## Nb [Im-3m], Hf on Nb's site
PBEsol results
remark: this method makes the host too soft in shear; a doubtful electronic state; this method missed its lab check
formation energy change ΔE_form for a -1.5% hydrostatic change in cell volume: 59 meV
formation energy change ΔE_form for a +1.5% hydrostatic change in cell volume: -59 meV
formation energy change ΔE_form (uniaxial stress ∥ [100], -1% strain): 12 meV
formation energy change ΔE_form (uniaxial stress ∥ [100], +1% strain): -12 meV

## cubic diamond (C), substitutional molybdenum, in its lowest form at each charge
HSE06 results
ΔE^f (q = 0, hydrostatic, ΔV/V_0 = -1.5%): 627 meV
ΔE^f (q = 0, hydrostatic, ΔV/V_0 = +1.5%): -612 meV
formation energy relative to the unstrained crystal at -2% biaxial strain in the (001) plane, most stable orientation, defect charge 0: 1464 meV
formation energy relative to the unstrained crystal at +2% biaxial strain in the (001) plane, most stable orientation, defect charge 0: -1439 meV
change in defect formation energy at -1% strain under uniaxial stress along [110] for charge state 0, most favorable orientation: 355 meV
change in defect formation energy at +1% strain under uniaxial stress along [110] for charge state 0, most favorable orientation: -362 meV

## B4 ZnO, lithium–sulfur complex (Li_Zn–S_O), in its lowest form at each charge
HSE06 results
remark: not checked against measurements
ΔE_f (q = +1, E_F = E_VBM) at a hydrostatic volume change ΔV/V_0 = -1.5%: 151 meV
ΔE_f (q = +1, E_F = E_VBM) at a hydrostatic volume change ΔV/V_0 = +1.5%: -159 meV
strain-induced shift in formation energy under -2% in-plane biaxial strain on (001), q = +1, E_F = E_VBM: 264 meV
strain-induced shift in formation energy under +2% in-plane biaxial strain on (001), q = +1, E_F = E_VBM: -313 meV
change in defect formation energy at -1% strain under uniaxial stress along [100] for charge state +1, most favorable orientation, Fermi level at the VBM: 52 meV
change in defect formation energy at +1% strain under uniaxial stress along [100] for charge state +1, most favorable orientation, Fermi level at the VBM: -35 meV

## β-Ga2O3 [C2/m], nitrogen–zirconium complex (N_O–Zr_Ga), in its lowest form at each charge
HSE06 results
remark: the pair may not be bound; the supercell may bias an open shell's anisotropy; not checked against measurements
ΔE_f (q = +1, E_F = E_VBM) at a hydrostatic volume change ΔV/V_0 = -1.5%: 178 meV
ΔE_f (q = +1, E_F = E_VBM) at a hydrostatic volume change ΔV/V_0 = +1.5%: -175 meV
strain-induced shift in formation energy under -2% in-plane biaxial strain on (001), q = +1, E_F = E_VBM: 438 meV
strain-induced shift in formation energy under +2% in-plane biaxial strain on (001), q = +1, E_F = E_VBM: -337 meV
formation energy relative to the unstrained crystal at -1% strain under [100] uniaxial stress, charge +1, Fermi energy at the valence band edge: 55 meV
formation energy relative to the unstrained crystal at +1% strain under [100] uniaxial stress, charge +1, Fermi energy at the valence band edge: -53 meV

## alpha-Al2O3 [R-3c], Zn on Al's site next to Zr on Al's site, in its lowest form at each charge
HSE06 results
remark: the supercell may bias an open shell's anisotropy; not checked against measurements
ΔE_f (q = -1, E_F = E_VBM) at a hydrostatic volume change ΔV/V_0 = -1.5%: 439 meV
ΔE_f (q = -1, E_F = E_VBM) at a hydrostatic volume change ΔV/V_0 = +1.5%: -429 meV
strain-induced shift in formation energy under -2% in-plane biaxial strain on (001), q = -1, E_F = E_VBM: 903 meV
strain-induced shift in formation energy under +2% in-plane biaxial strain on (001), q = -1, E_F = E_VBM: -1111 meV
change in defect formation energy at -1% strain under uniaxial stress along [100] for charge state -1, most favorable orientation, Fermi level at the VBM: 140 meV
change in defect formation energy at +1% strain under uniaxial stress along [100] for charge state -1, most favorable orientation, Fermi level at the VBM: -223 meV

## zinc blende GaAs, gallium-site iron, in its lowest form at each charge
HSE06 results
ΔE^f (q = 0, hydrostatic, ΔV/V_0 = -1.5%): -1 meV
ΔE^f (q = 0, hydrostatic, ΔV/V_0 = +1.5%): 1 meV
E_form(ε_biax = -2%) − E_form(ε_biax = 0), (001) plane, q = 0: -14 meV
E_form(ε_biax = +2%) − E_form(ε_biax = 0), (001) plane, q = 0: -8 meV
formation energy relative to the unstrained crystal at -1% strain under [110] uniaxial stress, defect charge 0: -2 meV
formation energy relative to the unstrained crystal at +1% strain under [110] uniaxial stress, defect charge 0: -2 meV

## c-Si, boron–platinum complex (B_Si–Pt_Si), in its lowest form at each charge
HSE06 results
ΔE_f (q = +1, E_F = E_VBM) at a hydrostatic volume change ΔV/V_0 = -1.5%: -180 meV
ΔE_f (q = +1, E_F = E_VBM) at a hydrostatic volume change ΔV/V_0 = +1.5%: 172 meV
formation energy relative to the unstrained crystal at -2% biaxial strain in the (001) plane, most stable orientation, defect charge +1, Fermi energy at the valence band edge: -237 meV
formation energy relative to the unstrained crystal at +2% biaxial strain in the (001) plane, most stable orientation, defect charge +1, Fermi energy at the valence band edge: 430 meV
change in defect formation energy at -1% strain under uniaxial stress along [110] for charge state +1, most favorable orientation, Fermi level at the VBM: 0 meV
change in defect formation energy at +1% strain under uniaxial stress along [110] for charge state +1, most favorable orientation, Fermi level at the VBM: 102 meV

## diamond-cubic Ge, substitutional silver, in its lowest form at each charge
HSE06 results
remark: the spin is unsure; a charge isn't stable at this strain
ΔE_f (q = +1, E_F = E_VBM) at a hydrostatic volume change ΔV/V_0 = -1.5%: 37 meV
ΔE_f (q = +1, E_F = E_VBM) at a hydrostatic volume change ΔV/V_0 = +1.5%: -38 meV
formation energy relative to the unstrained crystal at +2% biaxial strain in the (001) plane, most stable orientation, defect charge +1, Fermi energy at the valence band edge: -52 meV
change in defect formation energy at -1% strain under uniaxial stress along [110] for charge state +1, most favorable orientation, Fermi level at the VBM: 8 meV
change in defect formation energy at +1% strain under uniaxial stress along [110] for charge state +1, most favorable orientation, Fermi level at the VBM: -30 meV

## ordered Hf0.5Zr0.5O2 [Pc], magnesium–tantalum complex (Mg_Hf–Ta_Hf), an ordered alloy, in its lowest form at each charge
HSE06 results
remark: the supercell may bias an open shell's anisotropy; not checked against measurements
ΔE_f (q = -2, E_F = E_VBM) at a hydrostatic volume change ΔV/V_0 = -1.5%: 16 meV
ΔE_f (q = -2, E_F = E_VBM) at a hydrostatic volume change ΔV/V_0 = +1.5%: -18 meV
strain-induced shift in formation energy under -2% in-plane biaxial strain on (001), q = -2, E_F = E_VBM: -89 meV
strain-induced shift in formation energy under +2% in-plane biaxial strain on (001), q = -2, E_F = E_VBM: -17 meV
formation energy relative to the unstrained crystal at -1% strain under [100] uniaxial stress, charge -2, Fermi energy at the valence band edge: -53 meV
formation energy relative to the unstrained crystal at +1% strain under [100] uniaxial stress, charge -2, Fermi energy at the valence band edge: 40 meV

## wurtzite GaN, boron–cadmium complex (B_Ga–Cd_Ga), in its lowest form at each charge
HSE06 results
remark: not checked against measurements
ΔE^f (q = 0, hydrostatic, ΔV/V_0 = -1.5%): -88 meV
ΔE^f (q = 0, hydrostatic, ΔV/V_0 = +1.5%): 80 meV
E_form(ε_biax = -2%) − E_form(ε_biax = 0), (001) plane, q = 0: -218 meV
E_form(ε_biax = +2%) − E_form(ε_biax = 0), (001) plane, q = 0: 131 meV
change in defect formation energy at -1% strain under uniaxial stress along [100] for charge state 0, most favorable orientation: -63 meV
change in defect formation energy at +1% strain under uniaxial stress along [100] for charge state 0, most favorable orientation: 8 meV

## CaF2 [Fm-3m], vacancy of F next to a vacancy of F, in its lowest form at each charge
HSE06 results
remark: the supercell may bias an open shell's anisotropy; not checked against measurements
ΔE_f (q = -1, E_F = E_VBM) at a hydrostatic volume change ΔV/V_0 = -1.5%: 72 meV
ΔE_f (q = -1, E_F = E_VBM) at a hydrostatic volume change ΔV/V_0 = +1.5%: -77 meV
formation energy relative to the unstrained crystal at -2% biaxial strain in the (001) plane, most stable orientation, defect charge -1, Fermi energy at the valence band edge: 53 meV
formation energy relative to the unstrained crystal at +2% biaxial strain in the (001) plane, most stable orientation, defect charge -1, Fermi energy at the valence band edge: -299 meV
change in defect formation energy at -1% strain under uniaxial stress along [110] for charge state -1, most favorable orientation, Fermi level at the VBM: 4 meV
change in defect formation energy at +1% strain under uniaxial stress along [110] for charge state -1, most favorable orientation, Fermi level at the VBM: -44 meV

## monoclinic ZrO2 [P2_1/c], germanium–magnesium complex (Ge_Zr–Mg_Zr), in its lowest form at each charge
HSE06 results
remark: not checked against measurements
ΔE_f (q = -2, E_F = E_VBM) at a hydrostatic volume change ΔV/V_0 = -1.5%: -27 meV
ΔE_f (q = -2, E_F = E_VBM) at a hydrostatic volume change ΔV/V_0 = +1.5%: 45 meV
strain-induced shift in formation energy under -2% in-plane biaxial strain on (001), q = -2, E_F = E_VBM: -199 meV
strain-induced shift in formation energy under +2% in-plane biaxial strain on (001), q = -2, E_F = E_VBM: 123 meV
formation energy relative to the unstrained crystal at -1% strain under [100] uniaxial stress, charge -2, Fermi energy at the valence band edge: 62 meV
formation energy relative to the unstrained crystal at +1% strain under [100] uniaxial stress, charge -2, Fermi energy at the valence band edge: -56 meV